Simulation summary

MnTl12 [Im-3] by HSE -> V/N 29.5 Å3/atom
PdIn3Zn4 [P4/mmm] by r²SCAN -> V/N 18.5 Å3/atom
CaGeC [P4/nmm] by GGA-PBEsol -> V/N 17.2 Å3/atom
GeSi3 [Cc] by MS2 -> V/N 18.7 Å3/atom
Ag2TiCl6 [R-3] by PET-MAD-S 1.6 (machine-learned potential) -> V/N 23.8 Å3/atom
ZrCuSi2 [P4/nmm] by PET-OMat-S (machine-learned potential) -> V/N 15.5 Å3/atom
La2PtSi3 [C2] by MACE-MPA-0 (machine-learned potential) -> V/N 21.8 Å3/atom
RhNiMg2 [P4/mmm] by GGA-PBEsol -> V/N 14.1 Å3/atom